Calculated properties

formula  case  functional  remark  0 K thermochemical limit for the reaction [eV]
gas-phase dissociative electron attachment e⁻ + PhPO3H2 → C6H6O3P⁻ (SMILES [O]P(=O)(O)c1ccccc1) + H  parent molecule: phenylphosphonic acid  ωB97M-V//ωB97X-D3(BJ)  not checked against measurements  0.62
electron-induced dipolar dissociation of gaseous GeCl2(C2H4) into Cl⁻ and GeCl(C2H4)⁺  -  r²SCAN-D4//ωB97X-D3(BJ)  not checked against measurements  7.23